First-principles data

r2SCAN run on a-InGaZnO (In:Ga:Zn = 3:2:1), Zn atom (bonded to 4 O and 1 H; to 5 O without the defect; 1.76 Å from the defect) at an O vacancy with one H 2.9 Å away (charge -1; as H on metal; the missing O was bonded to 1 In, 1 Ga and 2 Zn; the metals nearest to the vacant site are Ga at 1.7 Å, In at 1.9 Å, Zn at 2.2 Å, Zn at 2.3 Å and In at 3.6 Å) (remark: not checked against measurements; a learned potential made the glass; it may ionize in a larger cell; metals trap two of the electrons, and in HSE06 such forms are almost never as stable as charge +1; without the cell's charged background, about 0.2 eV higher per unit of positive charge; with the core hole its sign may differ) finished: initial-state Zn 1s binding-energy shift (relative to its element's mean in the defect-free film) = 0.25 eV, initial-state Zn 1s binding-energy shift (relative to the same atom without the defect) = 0.34 eV
r2SCAN run on a-InGaZnO (In:Ga:Zn = 3:1:1), Zn atom (bonded to 4 O; 3.94 Å from the defect) at an O vacancy with one H 4.0 Å away (charge -1; as H on metal; the missing O was bonded to 2 In and 2 Zn; the metals nearest to the vacant site are Ga at 1.6 Å, In at 1.6 Å, Zn at 2.1 Å, Ga at 3.2 Å and Zn at 3.4 Å) (remark: not checked against measurements; a learned potential made the glass; it may ionize in a larger cell; metals trap two of the electrons, and in HSE06 such forms are almost never as stable as charge +1; without the cell's charged background, about 0.2 eV higher per unit of positive charge; with the core hole its sign may differ) finished: initial-state Zn 1s binding-energy shift (relative to its element's mean in the defect-free film) = 0.08 eV, initial-state Zn 1s binding-energy shift (relative to the same atom without the defect) = -0.08 eV
r2SCAN run on Ga-Zn-O in the amorphous phase (Ga:Zn at. ratio 1:5), Zn atom (bonded to 3 O and 1 H; to 4 O without the defect; 1.72 Å from the defect) at interstitial H (charge -1; as H on metal; nearest metals Zn at 1.6 Å, Zn at 1.7 Å, Zn at 3.1 Å, Zn at 3.5 Å and Ga at 3.5 Å) (remark: not checked against measurements; a learned potential made the glass; usually not the lowest form at this charge; includes a lasting rearrangement of the glass; without the cell's charged background, about 0.2 eV higher per unit of positive charge; with the core hole its sign may differ) finished: initial-state Zn 1s binding-energy shift (relative to its element's mean in the defect-free film) = 0.17 eV, initial-state Zn 1s binding-energy shift (relative to the same atom without the defect) = 0.01 eV
r2SCAN run on Ga-Zn-O in the amorphous phase (Ga:Zn at. ratio 5:1), Zn atom (neighbours O at 1.87, 1.98, 2.00 and 2.47 Å; nearest metal Zn at 2.87 Å; 3.32 Å from the defect) at an O vacancy (charge +2; the missing O was bonded to 3 Ga; nearest metals Ga at 2.3 Å, Ga at 2.3 Å, Ga at 2.9 Å, Ga at 3.0 Å and Zn at 3.3 Å) (remark: not checked against measurements; a learned potential made the glass; includes a lasting rearrangement of the glass; without the cell's charged background, about 0.2 eV higher per unit of positive charge; with the core hole its sign may differ) finished: initial-state Zn 1s binding-energy shift (relative to its element's mean in the defect-free film) = 0.56 eV, initial-state Zn 1s binding-energy shift (relative to the same atom without the defect) = 0.59 eV
r2SCAN run on a-InGaZnO (In:Ga:Zn = 1:3:6), Zn atom (with a share of the trapped electrons; neighbours O at 1.97, 2.08 and 2.19 Å; nearest metal Ga at 2.56 Å; 1.3 Å from the defect) at an O vacancy (charge 0; the missing O was bonded to 1 Ga and 2 Zn; nearest metals Zn at 1.3 Å, Ga at 1.6 Å, Ga at 2.8 Å, Zn at 2.9 Å and Zn at 3.4 Å) (remark: not checked against measurements; a learned potential made the glass; with the core hole its sign may differ) finished: initial-state Zn 1s binding-energy shift (relative to its element's mean in the defect-free film) = 0.68 eV, initial-state Zn 1s binding-energy shift (relative to the same atom without the defect) = 0.94 eV
r2SCAN run on a-InGaZnO (In:Ga:Zn = 10:1:1), Zn atom (bonded to 4 O; 3.78 Å from the defect) at an O vacancy with one H 2.5 Å away (charge -1; as H on metal; the missing O was bonded to 3 In and 1 Ga; the metals nearest to the vacant site are Ga at 1.6 Å, In at 2.1 Å, In at 2.2 Å, In at 2.4 Å and In at 3.6 Å) (remark: not checked against measurements; a learned potential made the glass; the structure isn't a minimum in HSE06; metals trap two of the electrons, and in HSE06 such forms are almost never as stable as charge +1; without the cell's charged background, about 0.2 eV higher per unit of positive charge; with the core hole its sign may differ) finished: initial-state Zn 1s binding-energy shift (relative to its element's mean in the defect-free film) = 0.12 eV, initial-state Zn 1s binding-energy shift (relative to the same atom without the defect) = -0.22 eV
r2SCAN run on amorphous In-Ga-Zn oxide (In:Ga:Zn = 1:3:2), Zn atom (neighbours O at 1.93, 1.94, 1.97 and 2.03 Å; nearest metal Ga at 2.83 Å; 3.93 Å from the defect) at interstitial H (charge +1; as a hydroxyl; nearest metals Ga at 2.4 Å, In at 2.5 Å, In at 2.5 Å, Zn at 2.7 Å and Ga at 2.9 Å) (remark: not checked against measurements; a learned potential made the glass; without the cell's charged background, about 0.2 eV higher per unit of positive charge; with the core hole its sign may differ) finished: initial-state Zn 1s binding-energy shift (relative to its element's mean in the defect-free film) = 0.05 eV, initial-state Zn 1s binding-energy shift (relative to the same atom without the defect) = 0.40 eV
r2SCAN run on amorphous In-Ga-Zn oxide (In:Ga:Zn = 1:4:1), Zn atom (bonded to 5 O; 2.54 Å from the defect) at interstitial H (charge +1; as a hydroxyl; nearest metals Zn at 2.5 Å, Ga at 2.6 Å, In at 2.6 Å, Ga at 2.8 Å and Ga at 2.8 Å) (remark: not checked against measurements; a learned potential made the glass; includes a lasting rearrangement of the glass; without the cell's charged background, about 0.2 eV higher per unit of positive charge; with the core hole its sign may differ) finished: initial-state Zn 1s binding-energy shift (relative to its element's mean in the defect-free film) = -0.29 eV, initial-state Zn 1s binding-energy shift (relative to the same atom without the defect) = 0.25 eV